Computed values

Q: What does r²SCAN+U give for Nb2FeO6 (P2_1/c, No. 14)?
A: The mean Bader basin volume (Fe) is 10.1 Å³, the mean Bader basin volume (Nb) is 9.3 Å³ and the mean Bader basin volume (O) is 13.7 Å³.

Q: What does r2SCAN give for Ta3VMn2 (P4/mmm)?
A: The mean Bader basin volume (Ta) is 16.0 Å³, the mean Bader basin volume (V) is 12.2 Å³ and the mean Bader basin volume (Mn) is 13.9 Å³.

Task: estimate the r²SCAN+rVV10 result for La4S2Br3 (P-3m1, No. 164).
Answer: mean Bader basin volume (La) 23.9 Å³, mean Bader basin volume (S) 27.3 Å³ and mean Bader basin volume (Br) 36.2 Å³

Q: What does r²SCAN+rVV10 give for C20H20N4 (P-1)?
A: The mean Bader basin volume (C) is 9.5 Å³, the mean Bader basin volume (H) is 6.7 Å³ and the mean Bader basin volume (N) is 17.9 Å³.